r2SCAN, harmonic gives H₃V₂Zr (R3̄m) (element: H) a single-axis r.m.s. atomic displacement √⟨u²⟩ of H at T = 298 K (r2SCAN meta-GGA) of 0.128 Å.